Simulation summary

Crystal & Symmetry & Case & Method & Result & observed \\
\hline
TlBa2TaO6 & #225 & - & G₀W₀@r²SCAN, with spin-orbit coupling where it matters, at 300 K & density-of-states mass of the electrons by G0W0 0.68 mₑ & - \\
SiP & #160 & - & r²SCAN+rVV10 & bulk modulus 42 GPa & - \\
IrMo2O6 & #136 & double counting: following, bands: r2scan, kelvin: 600 & r²SCAN+DMFT at 600 K & resistivity's change with a tenth of the assumed scattering rate 74 % & - \\
ZnBeSe2 & #115 & - & G0W0 with spin-orbit coupling & calculated band gap 3.91 eV & - \\
Os4Te3Se5 & #146 & - & HSE & calculated band gap 0.55 eV & - \\
Cs2SnTe4 & #62 & (101) slab & r²SCAN+rVV10 & surface energy 0.24 J/m2 & - \\
SrCaNi2H6 & #225 & - & r²SCAN & net moment 0.00 μB/atom & - \\
Cs4Tl2Ti2O7 & #14 & - & r²SCAN & net moment 0.00 μB/atom & - \\
TmTa5B12 & #191 & - & r²SCAN & logarithmic mean energy of the phonons that couple in r2SCAN 28.6 meV; London penetration depth without defects in r2SCAN 39 nm; coherence length without defects in r2SCAN 313 nm; spread of the superconducting gap over the Fermi surface in r2SCAN 58 %; product of λ and the phonons' mean square energy in r2SCAN 1163 meV² & - \\
Zn(OH)2·H2O & #1 & - & GGA-PBEsol & net moment 0.00 μB/atom & - \\
Y4N3 & R-3m & spin-orbit: if heavy & phonons alone in r²SCAN, at 300 K & phonon-limited resistivity at 300 K in r2SCAN, with any correction for spin-orbit coupling 29.72 μΩ cm; mean free path of electrons at 300 K in r2SCAN, with any correction for spin-orbit coupling 10.9 nm & - \\
InAlS2 & #140 & - & r²SCAN & calculated band gap 0.12 eV & - \\
NaBe4Al7O15 & #160 & temperature: 300, grain: 20 & Boltzmann equation in PET-MAD, on a structure that the potential relaxed and DFT didn't & mean lattice thermal conductivity at 300 K by the Boltzmann equation in a learned potential 7.56 W/(m K); lattice thermal conductivity in its best direction at 300 K by the Boltzmann equation in a learned potential 9.97 W/(m K); lattice thermal conductivity in its worst direction at 300 K by the Boltzmann equation in a learned potential 2.75 W/(m K); ratio of the best direction's lattice thermal conductivity to the worst's at 300 K by the Boltzmann equation in a learned potential 3.62; mean lattice thermal conductivity with one isotope of each element at 300 K by the Boltzmann equation in a learned potential 7.57 W/(m K); mean width of the phonons, as a share of their frequency, at 300 K by the Boltzmann equation in a learned potential 1.31 % & - \\
Y4NiRh2Pd & R-3m & - & GGA-PBEsol & energy of formation -0.71 eV/atom & - \\
KZnGa3P4 & #160 & - & r²SCAN & net moment 0.00 μB/atom & - \\
FeSe & #119 & - & r²SCANh & energy of formation -0.51 eV/atom & FeSe (P4/nmm): formation enthalpy -0.39 eV/atom (298 K) \\